r²SCAN ΔSCF gives the nearest metal to an H on metal at an O vacancy holding two H (charge +2) in a-InGaZnO4 cooled at a rate of 3 × 10¹² K/s (remark: not checked against measurements; a learned potential made the glass; some sites include a lasting rearrangement of the glass) a Ga 2p binding energy shift scatter (1σ, 5 sites where the selected atom is Ga) of 0.20 eV.